DFT results

PBE0-D3(BJ)//ωB97X-D3(BJ) gives the gas-phase reaction HfCl4 + Si(OCH3)(OSiH3)3 → Hf(CH3O)Cl3 + SiCl(OSiH3)3 (second reactant: a molecular model of a methoxy group; surface modeled: silica) (remark: not checked against measurements; the saddle lies below the separated products; another of the model's groups binds in the highest saddle, which may lie too low) a ΔH‡ (298 K, singlet path, vs. separated reactants) of 1.7 kJ/mol.
PBE0-D3(BJ)//ωB97X-D3(BJ) predicts that the gas-phase conversion of Ir(CH2CHCH2)(CO)3 to Ir(CH3O)(CO)3 via protonolysis by CH3OH with release of CH3CHCH2 (remark: the same calculation in ωB97M-V missed its lab check on activation energies) has a ΔH‡ (298 K, singlet path, vs. separated reactants) of 66.9 kJ/mol.